DFT-PBEsol gives Ti2ZrHfBa4O12 (I4/mmm) (+1% biaxial strain in the (001) plane, other dimensions held) a CBM effective mass of 0.62 m_e. DFT (LDA) predicts that BiSbSTe2 (R3m) (remark: doubtful: the gap is so narrow that the bands may be inverted) has a CBM effective mass of 0.48 m_e. DFT-PBE gives ordered In0.5Al0.5N (Cm) (+3.6% uniaxial strain along [010]) a CBM effective mass of 0.15 m_e. DFT-PBEsol predicts that TiZrPbCaO6 (Pm) (+2% biaxial strain in the (010) plane) (remark: doubtful) has a CBM effective mass of 1.07 m_e. DFT-PBE predicts that ordered Zr0.25Ti0.75O2 (P1) (+1% biaxial strain in the (001) plane, other dimensions held) has a CBM effective mass of 0.81 m_e. AM05 gives ordered Ge0.25Si0.75 (P3m1) a CBM effective mass of 0.28 m_e. DFT-PBE predicts that ordered Si2.5Ge0.5N4 (Pm) (+4.5% biaxial strain in the (001) plane) has a CBM effective mass of 0.43 m_e. DFT-r2SCAN predicts that HgMgH3F (Amm2) has a CBM effective mass of 0.34 m_e. DFT-PBE predicts that ScY2AsN4 (Pmm2) (remark: doubtful: the gap is so narrow that the bands may be inverted) has a CBM effective mass of 0.54 m_e. DFT-PBEsol predicts that LuScSi2O7 (C2) has a CBM effective mass of 2.03 m_e. DFT-PBEsol predicts that M'-TaYO4 (+3% biaxial strain in the (100) plane) has a CBM effective mass of 1.85 m_e. TASK gives wurtzite AlP (P63mc) a CBM effective mass of 0.32 m_e. DFT-r2SCAN gives TaPb2AlO6 (Fm-3m) (on the lattice of ScPb2TaO6) a CBM effective mass of 0.30 m_e. revPBE gives Al2AsSb (P-4m2) a CBM effective mass of 0.10 m_e. DFT-PBE predicts that Mg5ZnO6 (P31m) (+0.75% shear strain between [11-20] and [0001]) has a CBM effective mass of 0.33 m_e. DFT-r2SCAN gives Cd6S4SeTe (P3m1) (remark: doubtful: the gap is so narrow that the bands may be inverted) a CBM effective mass of 0.11 m_e. DFT-PBE gives ordered Al0.75Ga0.25P (P-43m) (-0.8% biaxial strain in the (111) plane) a CBM effective mass of 0.64 m_e. rSCAN gives tetragonal SnK2Cl6 (P4/mnc) a CBM effective mass of 0.63 m_e. DFT (LDA) gives ordered Hf0.75Zr0.25O2 (Pmm2) (-1% uniaxial strain along [001]) a CBM effective mass of 0.74 m_e. DFT-PBEsol gives SnHf2O6 (P-3m1) (at 7.5 GPa) a CBM effective mass of 0.62 m_e. rVV10 gives GeBi3SbTe7 (P3m1) (-2.25% biaxial strain in the (0001) plane, other dimensions held) a CBM effective mass of 0.11 m_e. GLLB-SC gives a 2D sheet of ordered W0.5Mo0.5S2 (+1% biaxial strain in its plane) a CBM effective mass of 0.35 m_e. GFN1-xTB (tight binding) gives BN (Fmm2) (-2.4% uniaxial strain along [100]) a CBM effective mass of 0.93 m_e. revPBE gives brannerite-type CdV2O6 (C2/m) (remark: doubtful) a CBM effective mass of 1.73 m_e.